Simulation summary

- zincblende indium monophosphide (F$\bar{4}$3m, No. 216), Nb on the In site, q = +2, defect density 1×10²⁰ cm⁻³, without phonon-carrier scattering: r2SCAN + T-matrix and Boltzmann transport (remark: this method missed its lab check on dopants that give free carriers; the defect's scattering is probably a little low) mode-averaged phonon-defect scattering rate at 0.5 THz with only the interatomic force constants (IFCs) perturbed 0.063 ns⁻¹, mode-averaged phonon-defect scattering rate at 1 THz with only the interatomic force constants (IFCs) perturbed 1.8 ns⁻¹, mode-averaged phonon-defect scattering rate at 1.5 THz with only the interatomic force constants (IFCs) perturbed 21 ns⁻¹, mode-averaged phonon-defect scattering rate at 2 THz with only the interatomic force constants (IFCs) perturbed 52 ns⁻¹, mode-averaged phonon-defect scattering rate at 3 THz with only the interatomic force constants (IFCs) perturbed 64 ns⁻¹
- zincblende indium monoarsenide, Be on the In site, q = -1, defect density 1×10²⁰ cm⁻³, without phonon-carrier scattering: HSE06 (partly with r2SCAN force constants) + T-matrix and Boltzmann transport (remark: the same calculation in r2SCAN missed its lab check on dopants that give free carriers; the defect's scattering is probably a little low) mode-averaged phonon-defect scattering rate at 0.5 THz with only the interatomic force constants (IFCs) perturbed 0.021 ns⁻¹, mode-averaged phonon-defect scattering rate at 1 THz with only the interatomic force constants (IFCs) perturbed 0.67 ns⁻¹, mode-averaged phonon-defect scattering rate at 1.5 THz with only the interatomic force constants (IFCs) perturbed 11 ns⁻¹, mode-averaged phonon-defect scattering rate at 2 THz with only the interatomic force constants (IFCs) perturbed 50 ns⁻¹
- 3C-carborundum, Fe on the Si site, defect conc. 1E20/cm3, q = -1, 5 unpaired e⁻, excl. free-carrier scattering: HSE06 (partly with r2SCAN force constants) + T-matrix and Boltzmann transport (remark: the same calculation in r2SCAN missed its lab check on dopants that give free carriers; the defect's scattering is probably a little low; leaves out scattering by the defect's spin or reorientation) mode-averaged phonon-defect scattering rate at 2 THz with only the interatomic force constants (IFCs) perturbed 0.067 ns⁻¹, mode-averaged phonon-defect scattering rate at 3 THz with only the interatomic force constants (IFCs) perturbed 0.34 ns⁻¹, mode-averaged phonon-defect scattering rate at 4 THz with only the interatomic force constants (IFCs) perturbed 1.1 ns⁻¹, mode-averaged phonon-defect scattering rate at 6 THz with only the interatomic force constants (IFCs) perturbed 9.2 ns⁻¹, mode-averaged phonon-defect scattering rate at 8 THz with only the interatomic force constants (IFCs) perturbed 68 ns⁻¹, mode-averaged phonon-defect scattering rate at 12 THz with only the interatomic force constants (IFCs) perturbed 47 ns⁻¹
- β-gallium sesquioxide (C2/m, No. 12), Mg on the Ga site, q = -1 defects on Ga(oct) sites at 1E20/cm³, excl. free-carrier scattering: PBEsol (partly with r2SCAN force constants) + T-matrix and Boltzmann transport (remark: the same calculation in r2SCAN missed its lab check on dopants that give free carriers; the defect's scattering is probably a little low) mode-averaged phonon-defect scattering rate at 1.5 THz with only the interatomic force constants (IFCs) perturbed 0.19 ns⁻¹, mode-averaged phonon-defect scattering rate at 2 THz with only the interatomic force constants (IFCs) perturbed 0.84 ns⁻¹, mode-averaged phonon-defect scattering rate at 3 THz with only the interatomic force constants (IFCs) perturbed 4.4 ns⁻¹, mode-averaged phonon-defect scattering rate at 4 THz with only the interatomic force constants (IFCs) perturbed 10 ns⁻¹, mode-averaged phonon-defect scattering rate at 6 THz with only the interatomic force constants (IFCs) perturbed 15 ns⁻¹
- zincblende aluminum monophosphide (F$\bar{4}$3m, No. 216), N on the P site, 1 × 10²⁰ neutral defects per cubic centimeter: PBEsol (partly with r2SCAN force constants) + T-matrix and Boltzmann transport (remark: the same calculation in r2SCAN missed its lab check) mode-averaged phonon-defect scattering rate at 1 THz with only the interatomic force constants (IFCs) perturbed 0.014 ns⁻¹, mode-averaged phonon-defect scattering rate at 1.5 THz with only the interatomic force constants (IFCs) perturbed 0.15 ns⁻¹, mode-averaged phonon-defect scattering rate at 2 THz with only the interatomic force constants (IFCs) perturbed 0.89 ns⁻¹, mode-averaged phonon-defect scattering rate at 3 THz with only the interatomic force constants (IFCs) perturbed 11 ns⁻¹, mode-averaged phonon-defect scattering rate at 4 THz with only the interatomic force constants (IFCs) perturbed 54 ns⁻¹, mode-averaged phonon-defect scattering rate at 6 THz with only the interatomic force constants (IFCs) perturbed 160 ns⁻¹
- corundum (aluminum(III) oxide), N on the O site, q = -1, defect density 1×10²⁰ cm⁻³, without phonon-carrier scattering: r2SCAN + T-matrix and Boltzmann transport (remark: this method missed its lab check on dopants that give free carriers; the defect's scattering is probably a little low) mode-averaged phonon-defect scattering rate at 2 THz with only the interatomic force constants (IFCs) perturbed 0.023 ns⁻¹, mode-averaged phonon-defect scattering rate at 3 THz with only the interatomic force constants (IFCs) perturbed 0.13 ns⁻¹, mode-averaged phonon-defect scattering rate at 4 THz with only the interatomic force constants (IFCs) perturbed 0.52 ns⁻¹, mode-averaged phonon-defect scattering rate at 6 THz with only the interatomic force constants (IFCs) perturbed 5.8 ns⁻¹, mode-averaged phonon-defect scattering rate at 8 THz with only the interatomic force constants (IFCs) perturbed 26 ns⁻¹, mode-averaged phonon-defect scattering rate at 12 THz with only the interatomic force constants (IFCs) perturbed 72 ns⁻¹
- wurtzite aluminium nitride (P6$_3$mc, No. 186), H on the N site, q = +2, defect density 1×10²⁰ cm⁻³, without phonon-carrier scattering: PBEsol (partly with r2SCAN force constants) + T-matrix and Boltzmann transport (remark: the same calculation in r2SCAN missed its lab check on dopants that give free carriers; the defect's scattering is probably a little low) mode-averaged phonon-defect scattering rate at 2 THz with only the interatomic force constants (IFCs) perturbed 0.62 ns⁻¹, mode-averaged phonon-defect scattering rate at 3 THz with only the interatomic force constants (IFCs) perturbed 6.4 ns⁻¹, mode-averaged phonon-defect scattering rate at 4 THz with only the interatomic force constants (IFCs) perturbed 100 ns⁻¹, mode-averaged phonon-defect scattering rate at 6 THz with only the interatomic force constants (IFCs) perturbed 140 ns⁻¹, mode-averaged phonon-defect scattering rate at 8 THz with only the interatomic force constants (IFCs) perturbed 120 ns⁻¹, mode-averaged phonon-defect scattering rate at 12 THz with only the interatomic force constants (IFCs) perturbed 100 ns⁻¹
- zinc-blende GaAs (F-43m), interstitial Cu, charge +1, no free-carrier scattering, 1e20 defects/cm³: PBEsol (partly with r2SCAN force constants) + T-matrix and Boltzmann transport (remark: the same calculation in r2SCAN missed its lab check on dopants that give free carriers; the defect's scattering is probably a little low; rough, as an atom is too loosely held to be harmonic; rough, as it relaxed to another structure than r2SCAN's; that move may be an artifact of one k-point) mode-averaged phonon-defect scattering rate at 0.5 THz with only the interatomic force constants (IFCs) perturbed 0.078 ns⁻¹, mode-averaged phonon-defect scattering rate at 1 THz with only the interatomic force constants (IFCs) perturbed 3.0 ns⁻¹, mode-averaged phonon-defect scattering rate at 1.5 THz with only the interatomic force constants (IFCs) perturbed 140 ns⁻¹, mode-averaged phonon-defect scattering rate at 2 THz with only the interatomic force constants (IFCs) perturbed 69 ns⁻¹, mode-averaged phonon-defect scattering rate at 3 THz with only the interatomic force constants (IFCs) perturbed 30 ns⁻¹, mode-averaged phonon-defect scattering rate at 4 THz with only the interatomic force constants (IFCs) perturbed 25 ns⁻¹
- diamond (carbon), Fe in an interstitial position, q = -2, defect density 1×10²⁰ cm⁻³, without phonon-carrier scattering: r2SCAN + T-matrix and Boltzmann transport (remark: this method missed its lab check on dopants that give free carriers) mode-averaged phonon-defect scattering rate at 4 THz with only the interatomic force constants (IFCs) perturbed 0.89 ns⁻¹, mode-averaged phonon-defect scattering rate at 6 THz with only the interatomic force constants (IFCs) perturbed 5.2 ns⁻¹, mode-averaged phonon-defect scattering rate at 8 THz with only the interatomic force constants (IFCs) perturbed 20 ns⁻¹, mode-averaged phonon-defect scattering rate at 12 THz with only the interatomic force constants (IFCs) perturbed 130 ns⁻¹, mode-averaged phonon-defect scattering rate at 16 THz with only the interatomic force constants (IFCs) perturbed 260 ns⁻¹, mode-averaged phonon-defect scattering rate at 24 THz with only the interatomic force constants (IFCs) perturbed 210 ns⁻¹
- germanium-I, substitutional As atom, q = +1, defect density 1×10²⁰ cm⁻³, without phonon-carrier scattering: HSE06 (partly with r2SCAN force constants) + T-matrix and Boltzmann transport (remark: the same calculation in r2SCAN missed its lab check on dopants that give free carriers) mode-averaged phonon-defect scattering rate at 0.5 THz with only the interatomic force constants (IFCs) perturbed 0.00054 ns⁻¹, mode-averaged phonon-defect scattering rate at 1 THz with only the interatomic force constants (IFCs) perturbed 0.012 ns⁻¹, mode-averaged phonon-defect scattering rate at 1.5 THz with only the interatomic force constants (IFCs) perturbed 0.098 ns⁻¹, mode-averaged phonon-defect scattering rate at 2 THz with only the interatomic force constants (IFCs) perturbed 1.6 ns⁻¹, mode-averaged phonon-defect scattering rate at 3 THz with only the interatomic force constants (IFCs) perturbed 3.5 ns⁻¹, mode-averaged phonon-defect scattering rate at 4 THz with only the interatomic force constants (IFCs) perturbed 0.98 ns⁻¹
- zincblende gallium monophosphide (F$\bar{4}$3m, No. 216), H on the P site, q = +2, H relaxed off-site, no electron–phonon scattering, defect density 1e20 cm⁻³: PBEsol (partly with r2SCAN force constants) + T-matrix and Boltzmann transport (remark: the same calculation in r2SCAN missed its lab check on dopants that give free carriers; the defect's scattering is probably a little low; rough, as an atom is too loosely held to be harmonic) mode-averaged phonon-defect scattering rate at 0.5 THz with only the interatomic force constants (IFCs) perturbed 0.43 ns⁻¹, mode-averaged phonon-defect scattering rate at 1 THz with only the interatomic force constants (IFCs) perturbed 23 ns⁻¹, mode-averaged phonon-defect scattering rate at 1.5 THz with only the interatomic force constants (IFCs) perturbed 170 ns⁻¹, mode-averaged phonon-defect scattering rate at 2 THz with only the interatomic force constants (IFCs) perturbed 70 ns⁻¹, mode-averaged phonon-defect scattering rate at 3 THz with only the interatomic force constants (IFCs) perturbed 82 ns⁻¹
- B4 zinc monoxide, H in an interstitial position, q = +1, defect density 1×10²⁰ cm⁻³, without phonon-carrier scattering: PBEsol (partly with r2SCAN force constants) + T-matrix and Boltzmann transport (remark: the same calculation in r2SCAN missed its lab check on dopants that give free carriers; the defect's scattering is probably a little low; the longest shear waves are probably too slow; rough, as an atom is too loosely held to be harmonic) mode-averaged phonon-defect scattering rate at 0.5 THz with only the interatomic force constants (IFCs) perturbed 0.26 ns⁻¹, mode-averaged phonon-defect scattering rate at 1 THz with only the interatomic force constants (IFCs) perturbed 6.8 ns⁻¹